Within r2SCAN, Cu<sub>5</sub>In (space group #123) is found to have a volume per atom of 13 A^3/atom.
Within r2SCAN+U, Ba<sub>2</sub>LaPuO<sub>6</sub> (space group #14) is found to have a volume per atom of 17 A^3/atom.